DFT results

Ag1 Co1 Mo6 (space group Pm-3); r²SCAN; average DOS within approximately ±0.4 eV of the Fermi level 0.840 states/eV per atom; spin polarization around the Fermi energy -15.16 %; highest spin magnetic moment among all atomic sites 1.729 Bohr magnetons
epsilon-Fe5Al8, Au on the Fe site (12-fold site), 1/10 substitution; GGA-PBEsol; substitution energy E_sub 0.83 eV
Mo2 Nb3 W1 (space group Cm), (010)-oriented surface, d_slab = 6.4 Å; HSE; work function φ 4.07 eV
SrSiO3 (space group P-1), H substituting for O (site 7 of 9), 1 in 18; r²SCAN; substitution energy E_sub 7.32 eV